Computed values

compound & case & functional & summed spin population Σρ(B) [electrons] & summed spin population Σρ(Co) [electrons] & summed spin population Σρ(N) [electrons] \\
\hline
c-boron nitride & point defect Co_B, net charge 0, S = 1 spin state, roughly Cs-symmetric & DD-PBE0 on HSE06 geometries & 0.07 & 1.61 & 0.32 \\